[HSE06-D3(BJ)//r²SCAN+rVV10 with a ωB97M-V cluster correction] a-SiO2 (4.1 Si-CH3/nm²), etch step (*O)2Si(CH3)2 + HF(g) + NH3(g) → (*O)2SiF(CH3) + CH4(g) + NH3(g) (HF replacing CH3, with NH3 as the proton's relay), fourfold-coordinated Si, initially 1.64/1.65 Å from its O neighbors and 1.84/1.85 Å from its C neighbors, 1.84 Å bond dissociates, 1.45 nm² simulation cell (remark: not checked against measurements; one patch of a glass that a learned potential made; one site of one small amorphous model): co-adsorption energy of the two reactant molecules (negative if bound) = -1.02 eV
[HSE06 on r²SCAN geometries] a-InGaZnO (In:Ga:Zn = 2:1:2), Zn atom (bonded to 5 O at 1.99 to 2.17 Å), melt-quench model no. 3, without defects (remark: such values missed their lab check; a learned potential made the glass): C_Q(⁶⁷Zn) = -10.2 MHz
[PBE0-D3(BJ)//ωB97X-D3(BJ)] the gas-phase dissociation SiFBr → SiF + Br (remark: not checked against measurements): bond cleavage energy at 0 K = 3.91 eV
[hybrid DFT (HSE06)] oxygen vacancy near the a-HfO2/a-InGa3Zn2O8 interface, 0.1 Å into the amorphous HfO2 from interface 2, total charge +2, reaction: H in the O vacancy + H on a nearby anion → the vacancy + H2 (remark: one path at one site in one model; an end point may not be fully relaxed; the end is hardly a minimum; the reactants have a lower arrangement; not checked against measurements): reaction energy ΔEr (EFS − EIS) = 0.49 eV
[ωB97M-V/SMD//B3LYP-D4] first transition state in the aqueous cleavage of the Si-C bond of SiF3-CH(SiH3)2 (a cluster model of SiC or SiCO) by HF2⁻, 3 further explicit waters, etchant at 1 mol/L, associative path; at this point: Si-F forms: Wiberg index of the scissile Si–C bond to the leaving group = 0.80, net atomic charge of the silicon centre from intrinsic atomic orbitals = 1.97 e, IAO charge on the leaving C = -1.31 e, Si-F WBO (bond being formed) = 0.15
[r²SCAN+rVV10] fluorinated bixbyite Y2O3(111) surface (9.3 F/nm²), surface F atom (bonded to 3 Y; 0.3 Å below the surface's top heavy atom; one of 15 alike) (remark: one of several forms of this termination): shortest F–Y bond = 2.29 angstrom, maximum F–Y bond length = 2.46 angstrom
[LAK] Cu2HfIn (Fm-3m), r²SCAN geometry: specific Sharvin conductance, (001) plane = 0.553 ×10¹⁵ S/m², specific Sharvin conductance, (110) plane = 0.588 ×10¹⁵ S/m², specific Sharvin conductance, (111) plane = 0.630 ×10¹⁵ S/m²
[rev-vdW-DF2] AlCl on W(110), 1.14 nm² of surface per periodic cell: eΦ at an adsorbate coverage of 10.5 per nm² = 5.00 eV, layer-averaged Bader charge of the adsorbates at a surface density of 10.5 nm⁻² = 0.57 e, eΦ at an adsorbate coverage of 12.3 per nm² = 5.25 eV, layer-averaged Bader charge of the adsorbates at a surface density of 12.3 nm⁻² = 0.59 e